Computed values

* tetragonal SnRh2Ca2 (space group P4/mbm): r2SCAN intensity reflection coefficient at 450 nm 54 %, intensity reflection coefficient at 550 nm 52 %, intensity reflection coefficient at 633 nm 47 %, intensity reflection coefficient at 650 nm 48 %
* CaAu2Ga2 (space group I4/mmm): r2SCAN intensity reflection coefficient at 450 nm 66 %, intensity reflection coefficient at 550 nm 67 %, intensity reflection coefficient at 633 nm 72 %, intensity reflection coefficient at 650 nm 71 %